[optB86b-vdW on r2SCAN geometries] ZrN (Fm-3m), Cd_Zr defect (remark: not checked against measurements): heat of solution of cadmium (references: bulk Cd and bulk Zr) = 4.89 eV
[RPBE on r2SCAN geometries] Mo₃Si (Pm-3n), Sbᵢ defect (remark: not checked against measurements; it pushes an atom of Si off its site): E_sol(Sb) vs. bulk Sb = 7.30 eV
[PBEsol on r2SCAN geometries] Ru₂Al₃ (I4/mmm), Ta_Ru defect (remark: not checked against measurements): heat of solution of tantalum (references: bulk Ta and bulk Ru) = 1.70 eV
[RPBE on r2SCAN geometries] TiB₂ (P6/mmm), Ta_Ti defect (remark: not checked against measurements; may not be converged with the cell's size): heat of solution of tantalum (references: bulk Ta and bulk Ti) = 0.71 eV